Computed values

Si vacancy with added 3 H near the interface of SiO2 on Si(001) (model 3), located in Si, interface 1 at a distance of 3.4 Å by TASK (remark: one site in one model; the same calculation in HSE06 missed its lab check) => (0/-1) charge transition level above the Si VBM 0.76 eV